With r2SCAN+rVV10, we obtain for an orthorhombic K4Sn3Se8(110) slab (Ccce) a surface energy of 0.29 J/m2. With r2SCAN, we obtain for a hexagonal Zr4AlN2(20-23) slab (P63/mmc) a surface energy of 1.84 J/m2. Calculations on the (0001) surface of Y2Hf2N3 (R-3m) with r2SCAN+rVV10 yield a surface energy of 1.97 J/m2. Calculations on a monoclinic BiInO4(10-1) slab (P21/c) with r2SCAN yield a surface energy of 1.32 J/m2.